Simulation summary

Compound, Space group, System, Functional, Remark, Result
"amorphous multicomponent oxide with In, Ga and Zn cations in a mole ratio of 1:1:2", -, "Zn atom (bonded to 4 O; to 5 O without the defect; 2.90 Å from the defect) at interstitial H (charge -1; as H on metal; nearest metals Zn at 1.6 Å, Ga at 1.8 Å, Zn at 2.9 Å, Ga at 3.0 Å and Ga at 3.3 Å)", HSE06 on r²SCAN geometries, such values missed their lab check; a learned potential made the glass; usually not the lowest form at this charge; includes a lasting rearrangement of the glass, C_Q(⁶⁷Zn) -24.4 MHz
"Mg+Ge co-substituted AlN in the zinc blende structure (cation site fractions: Mg 4.17%, Ge 4.17%)", -, "stress-free, Al44Mg2Ge2N48 SQS supercell, one configuration", r²SCAN+rVV10, not checked against measurements, a lattice parameter 4.380 Å
non-crystalline SiO2 with free OH at an areal density of 1.4 nm⁻², -, "etch step (*O)3Si(OH) + HF(g) + NH3(g) → (*O)3SiF + H2O(g) + NH3(g) (HF replacing OH, with NH3 as the proton's relay), Si site, reactant r(Si-O) = 1.62, 1.63, 1.65, 1.66 Å, rupture of the 1.62 Å bond, A_cell = 1.45 nm²", r²SCAN+rVV10, "one patch of a glass that a learned potential made; one site of one small amorphous model; the surface is metastable, as it has a lower form", "slab valence band maximum (VBM) including surface states, relative to vacuum, before reaction -8.00 eV; vacuum-aligned LUMO level of the starting slab -2.22 eV; highest occupied eigenvalue of the reacted slab, referenced to the vacuum level, with no gas-phase products present -8.06 eV; slab LUMO energy vs. vacuum after reaction, with any gas-phase product removed -2.29 eV"
wurtzite gallium(III) nitride, "P6_3mc, #186", "boron–vacancy defect pair (B_Ga–V_Ga), charge 0, C1 symmetry, local vibrational mode: the 3rd highest of 6, in a phonon gap", r²SCAN, the ground state's spin is unsure, kinetic energy distribution (KED) fraction for the more strongly contributing of 2 N atoms located 1.65 Å from the defect B 0.20; fraction of the mode's kinetic energy on one N atom 1.59 Å from the defect B atom 0.18; fractional contribution to the mode's kinetic energy from the smaller contributor of 2 nitrogen atoms 1.65 Å from the defect's boron 0.17; KE(defect B)/KE(mode) 0.15; fraction of the mode's kinetic energy on one N atom 1.67 Å from the defect B atom 0.15
oxygen interstitial (O_i) in amorphous In-Zn oxide with In:Zn = 2:1, -, "at a site where it rests at charge 0 as a peroxide ion, with O bonded to In at 2.26 Å, In at 2.31 Å, In at 2.34 Å, and O bonded to In at 2.22 Å, In at 2.33 Å, Zn at 2.47 Å", r²SCAN, "a learned potential made the glass; not checked against measurements, and a related check on crystals missed; a single hole may be bound too weakly; one site in one model; includes a lasting rearrangement of the glass", E_CBM - E(0/-) 0.45 eV; E(0/-) - E_VBM 0.49 eV
monoclinic HfO2, P21/c, "Ir on Hf's site, charge 0, spin 1/2, about C1 symmetry, nucleus: Hf with 7 O at 2.05 to 2.29 Å, 3.35 Å from the atom with the most spin", HSE, -, Voronoi atomic spin population ρ 0.001 electrons
"Te-doped GaAlAs2 (P-4m2, 1.4×10²¹ cm⁻³, 6.25% of As sites substituted)", -, "non-SOC calculation, ordered alloy host at its undoped r2SCAN lattice constants, periodic neutral impurity array", r²SCAN, not checked against measurements, Ω_cell × rms electron–dopant matrix element Mkk′ for k and k′ 1.11 Å⁻¹ apart at 0.00 eV from the band edge 15 eV Å³
amorphous Ga-Zn oxide (Ga:Zn = 1:2), -, "Ga atom (with a share of the trapped electrons; neighbours O at 1.84, 1.89 and 1.96 Å; nearest metal Zn at 2.52 Å; 1.59 Å from the defect) at an O vacancy holding one H (charge -1; as H on metal; the missing O was bonded to 1 Ga and 2 Zn; nearest metals Zn at 1.4 Å, Ga at 1.6 Å, Zn at 2.3 Å, Zn at 3.2 Å and Zn at 3.3 Å)", LAK ΔSCF on r²SCAN geometries, "not checked against measurements; a learned potential made the glass; metals trap two of the electrons, and in HSE06 such forms are almost never as stable as charge +1; without the cell's charged background, about 0.2 eV higher per unit of positive charge", Ga 2p binding energy relative to the average for gallium in the defect-free film -1.01 eV
lone Si atom on free-standing monolayer h-BN with a four-atom defect hole consisting of one N site and its three neighbouring sites, -, -, r²SCAN+rVV10, "r2SCAN+rVV10 missed the one such barrier measured; the atom falls into the opening, which then holds it; leaving the opening costs more", energy barrier for passing through the sheet from the landing site 0.00 eV
"amorphous multicomponent oxide with In, Ga and Zn cations in a mole ratio of 10:1:1", -, "O atom (of a hydroxyl; neighbours In at 2.17 Å (which has 6 O), Ga at 2.28 Å (6 O), In at 2.35 Å (5 O); H at 0.979 Å; 0.98 Å from the defect) at interstitial H (charge -1; as a hydroxyl; nearest metals In at 2.5 Å, In at 2.7 Å, In at 2.8 Å, Ga at 2.8 Å and Ga at 2.9 Å)", LAK ΔSCF on r²SCAN geometries, "a learned potential made the glass; it may ionize in a larger cell; metals trap two of the electrons, and in HSE06 such forms are almost never as stable as charge +1; without the cell's charged background, about 0.2 eV higher per unit of positive charge", O 1s binding energy relative to the average for oxygen in the defect-free film 1.07 eV
gaseous TaO2(OH), -, name: hydroxodioxotantalum, binary-encounter-Bethe (BEB) theory on G0W0 levels//ωB97X-D3(BJ), not checked against measurements, total electron impact ionisation cross-section at 12 eV 0.202 Å²; total electron impact ionisation cross-section at 15 eV 1.41 Å²; total electron impact ionisation cross-section at 20 eV 3.57 Å²; total electron impact ionisation cross-section at 30 eV 6.49 Å²; total electron impact ionisation cross-section at 50 eV 9.14 Å²; total electron impact ionisation cross-section at 70 eV 10.0 Å²
cubic titanium monocarbide(211) slab, "Fm-3m, #225", "relaxed 15.9 Å slab, p(1×1), C and Ti terminations from a cut that shares one atomic plane between the sides, C-terminated surface, Ti atom 0.73 Å beneath the outermost atom", r²SCAN, "may depend on the slab's thickness; r2SCAN probably overstates the clean faces' magnetism; the clean faces are a reconstruction, which may need heat to form", out-of-plane displacement Δz from the bulk site (positive outward) -0.16 Å; in-plane displacement from the bulk position 0.11 Å; Bader effective charge Q 1.65 e; shortest titanium-carbon distance 2.031 Å; magnetic moment on the atom 0.00 Bohr magnetons